First-principles data

At the r²SCAN level, LiSr2CuO4 in No. 123 shows an electron effective mass m* of 1.24 m_e. At the SCAN level, Sb2SO6 in No. 68 shows an electron effective mass m* of 0.64 m_e.